DFT results

yttrium scandate (#148), neutral Fᵢ defect, 40-atom supercell
functional: DFT-r2SCAN
total spin moment m_s of the cell: 1 μ_B
largest local magnetic moment (spin contribution): 0.721 μ_B

α-boron, Ni_B defect (7-fold site), on 1 of 48 sublattice sites
functional: DFT-r2SCAN
substitution energy: 1.52 eV

Mn4SnO8 (C2/m)
functional: DFT-HSE06
remark: not the ground state
calculated largest gap near E_F: 2.300 eV
calculated HOMO-LUMO energy gap ΔE_HL: 2.300 eV
largest local magnetic moment (spin contribution): 3.805 μ_B

Ga6SbAs5 (P31m), (10-10) surface, 18.2 Å film
functional: HSE06@PBE
calculated energy gap: 1.32 eV

ramsdellite titanium dioxide (#62), Sb_Ti defect, 6.25% Sb-doped
functional: HISS
calculated largest gap near E_F: 3.135 eV
calculated HOMO-LUMO energy gap ΔE_HL: 1.780 eV
total spin moment m_s of the cell: 1 μ_B
largest local magnetic moment (spin contribution): 0.364 μ_B
measured: undoped TiO2 (phase not stated): band gap 3.0 eV (298 K)

Ta₂WAu (#40)
functional: PET-OMAD-S (machine-learned potential)
Voigt–Reuss–Hill shear modulus: 58.59 GPa
VRH Young's modulus: 161.4 GPa
maximum zone-centre vibrational frequency of the computational cell: 238.8 cm⁻¹
excess enthalpy over a mechanical mixture of Pm3̄n W₃Au and Pm3̄n Ta₃Au: -5.910 meV/atom
VRH Poisson's ratio: 0.377
polycrystalline longitudinal sound velocity: 4.025 km s⁻¹

Ti₅SbP₂ (#140)
functional: DFT-PBEsol
formation energy: -1.07 eV atom⁻¹

VCo₆Ge (#123), Si_Ge defect, on 1 of 4 sublattice sites
functional: DFT-PBEsol
substitution energy: -0.82 eV